Computed values

r²SCAN run on KPtSi3 (I4mm) finished: contribution of silicon p states to the DOS at the Fermi energy = 0.260 per eV per atom of any kind